First-principles data

## hydroxylated m-ZrO₂(1̄11) slab with 4.5 bridge-bonded OH per nm² of surface, surface Zr atom (bonded to 6 O, and to O of the adsorbate; 1.2 Å below the adsorbate-free surface's top heavy atom) beside intact adsorbed AlMe2(OiPr), adsorption density 0.75 nm⁻²
HSE06 ΔSCF on r²SCAN+rVV10 geometries results
remark: its lab check passed, but had no case like this; a bond of the surface opens; less sure for a transition metal in a compound
core-level Zr 3d5/2 binding-energy shift (relative to the substrate's own line): 0.23 eV